First-principles data

isolated slab with 5 metal-atom layers built from bulk P21/c HfO2 in the (111) orientation, 1 H2O adsorbed on each surface per 49 Å² cell by one-shot HSE06 on r2SCAN+rVV10 orbitals and geometries (remark: not checked against measurements; sensitive to the arrangement of H; the k-mesh can miss a band edge) => EA (bulk band edge, mean of both faces) 2.10 eV
free-standing (001) slab of polar orthorhombic (Pca21) Hf0.5Zr0.5O2 with 6 cation layers, 1×2 slab, polar along c, layer-by-layer Hf/Zr ordering, each 53 Å² cell carrying 1 added F⁻ on its positive face and 1 F in place of O on its negative face by HSE06 on r2SCAN+rVV10 geometries (remark: not checked against measurements; the k-mesh can miss a band edge) => electron affinity χ of the positively poled surface, referenced to the bulk conduction band minimum 3.14 eV, bulk-referenced electron affinity (negative polarization face) 3.21 eV
free-standing (111) slab of polar orthorhombic (Pca21) ZrO2 with 5 cation layers, bulk P along [001], H2O surface density of 4 per 46 Å² on each of the two faces by r2SCAN+rVV10 (remark: not checked against measurements; some molecules are loosely bound and turn easily; sensitive to the arrangement of H; the k-mesh can miss a band edge) => electron affinity χ of the positively poled surface, referenced to the bulk conduction band minimum 0.80 eV, bulk-referenced electron affinity (negative polarization face) 3.88 eV
freestanding (100) film of orthorhombic TiO2 (brookite, space group Pbca) with a thickness of 5 cation layers, 9.2 x 5.4 x 5.1 Å reference cell for hkl, uncovered surfaces by one-shot HSE06 on r2SCAN+rVV10 orbitals and geometries (remark: not checked against measurements; one-shot gaps come out too wide in this compound; the k-mesh can miss a band edge) => electron affinity (E_vac − E_C), higher-E_vac face 4.68 eV, electron affinity (E_vac − E_C), lower-E_vac surface 4.52 eV, theoretical bandgap energy (counting any surface states) 4.23 eV